Simulation summary

- Sr2PbO4 [Pbam, #55]: HSE06 with spin-orbit coupling where it matters, at 300 K electron density-of-states effective mass (HSE06) 0.40 m_0
- ZrCuGe [Pnma, #62], (210) slab: the study of adsorption in HSE06 (starting from r²SCAN's structures) energy of hydrogen adsorption with the Heyd–Scuseria–Ernzerhof (HSE06) functional -0.71 eV, HSE06 adsorption energy of OH -1.359 eV, difference in adsorption energy (H minus OH) at the HSE06 level 0.65 eV